1. MgBi₂O₆ in P-31m: r2SCAN (remark: doubtful) harmonic average of the effective mass of holes over crystal directions 3.994 m_e